When Sn3ZnO4 (space group Fmm2) is calculated with PBE+D3(BJ) (remark: doubtful), the directional harmonic mean hole mass ⟨1/mh*⟩⁻¹ is 1.211 m_0.
We ran r2SCAN on AlIn5P6 (space group Cm, #8) (+1.5% uniaxial strain parallel to [001]) and found that its directional harmonic mean hole mass ⟨1/mh*⟩⁻¹ is 0.214 m_0, its energy relative to the unstrained structure is 1.132 meV per atom and its tension-positive uniaxial stress is 1.013 GPa.
We ran vdW-DF-C09 on Pb2TiHfO6 (space group P4mm) and found that its directional harmonic mean hole mass ⟨1/mh*⟩⁻¹ is 0.496 m_0.
When beta-Ge3N4 (space group P63/m) is calculated with PBE (remark: doubtful), the directional harmonic mean hole mass ⟨1/mh*⟩⁻¹ is 6.058 m_0.
We ran LAK on Na2MgSe2 (space group Ibam) (+2.4% uniaxial strain along [001]) (remark: doubtful) and found that its directional harmonic mean hole mass ⟨1/mh*⟩⁻¹ is 0.724 m_0.
When β-Zn2V2O7 (space group C2/m) (-1.2% uniaxial strain along [100]) is calculated with PBEsol (remark: doubtful), the directional harmonic mean hole mass ⟨1/mh*⟩⁻¹ is 2.548 m_0.
When AlGaO3 (space group Cm, #8) is calculated with PBE, the directional harmonic mean hole mass ⟨1/mh*⟩⁻¹ is 4.103 m_0.
We ran PBE on BiCuK2I6 (space group Fm-3m, #225) and found that its directional harmonic mean hole mass ⟨1/mh*⟩⁻¹ is 0.344 m_0.
We ran vdW-DF2 on BaSrSb4O12 (space group P2/m) (+2.25% uniaxial strain along [100], other dimensions held) (remark: doubtful) and found that its directional harmonic mean hole mass ⟨1/mh*⟩⁻¹ is 4.572 m_0.
When rock-salt calcium selenide (space group Fm-3m, #225) (+1.5% uniaxial strain parallel to [110]) is calculated with PBEsol, the directional harmonic mean hole mass ⟨1/mh*⟩⁻¹ is 0.379 m_0, the energy relative to the unstrained structure is 1.295 meV per atom and the tension-positive uniaxial stress is 1.131 GPa.
We ran PBEsol on beta-silicon nitride (-1.5% strain along [0001], no Poisson relaxation) and found that its directional harmonic mean hole mass ⟨1/mh*⟩⁻¹ is 1.042 m_0, its energy relative to the unstrained structure is 4.417 meV per atom and its tension-positive uniaxial stress is -8.264 GPa.
When TiMg2GeO6 (space group R3, #146) (+1.6% strain along [0001], no Poisson relaxation) is calculated with PBEsol, the directional harmonic mean hole mass ⟨1/mh*⟩⁻¹ is 1.467 m_0, the energy relative to the unstrained structure is 2.043 meV per atom and the tension-positive uniaxial stress is 4.359 GPa.
When ScInN2 (space group Cm, #8) (in the InGaN2 lattice) is calculated with PBEsol (remark: doubtful), the directional harmonic mean hole mass ⟨1/mh*⟩⁻¹ is 1.082 m_0.
When GaInO3 (space group R3c, #161) (-3% equibiaxial strain in (11-20)) is calculated with PBE (remark: doubtful), the directional harmonic mean hole mass ⟨1/mh*⟩⁻¹ is 1.524 m_0.
We ran PBE on LuNbO4 (lutetium niobate) (space group P-4m2, #115) and found that its directional harmonic mean hole mass ⟨1/mh*⟩⁻¹ is 1.525 m_0.
When YInGaN3 (space group I4mm) is calculated with mBJ (remark: doubtful), the directional harmonic mean hole mass ⟨1/mh*⟩⁻¹ is 0.694 m_0.
We ran PBE+D3(BJ) on Bi2Se3 (bismuth selenide) (space group Pnma, #62) (-1% equibiaxial strain in (100)) (remark: doubtful) and found that its directional harmonic mean hole mass ⟨1/mh*⟩⁻¹ is 0.308 m_0. When unstrained Bi2Se3 (R-3m) is measured, the hole mass is 0.12 m_e.
We ran PBEsol on Al3GaSc2N6 (space group Cm, #8) and found that its directional harmonic mean hole mass ⟨1/mh*⟩⁻¹ is 0.545 m_0.
When chalcopyrite magnesium silicon nitride (+1% strain along [001], no Poisson relaxation) is calculated with PBEsol, the directional harmonic mean hole mass ⟨1/mh*⟩⁻¹ is 1.455 m_0, the energy relative to the unstrained structure is 0.640 meV per atom and the tension-positive uniaxial stress is 1.935 GPa.
We ran PBE on Al2GaScN4 (space group P-42m, #111) and found that its directional harmonic mean hole mass ⟨1/mh*⟩⁻¹ is 2.626 m_0.
We ran PBEsol on ilmenite sodium antimonate (space group R-3, #148) (-1% equibiaxial strain in (0001)) (remark: doubtful) and found that its directional harmonic mean hole mass ⟨1/mh*⟩⁻¹ is 4.192 m_0.
We ran RPBE on Mg2PI (space group R3m, #160) (remark: doubtful) and found that its directional harmonic mean hole mass ⟨1/mh*⟩⁻¹ is 0.480 m_0.
When GeBi2Sb2S7 (space group P-3m1) is calculated with rev-vdW-DF2, the directional harmonic mean hole mass ⟨1/mh*⟩⁻¹ is 0.401 m_0.
When α-lithium aluminate (space group R-3m, #166) (+1.5% equibiaxial strain in (0001)) is calculated with PBE, the directional harmonic mean hole mass ⟨1/mh*⟩⁻¹ is 1.771 m_0.